Ba₂RuMnBi₄ (I-4m2), (001)-plane biaxial strain: +0.5% / GGA-PBE (remark: doubtful) / relative change in the (001) interplanar spacing -0.577 %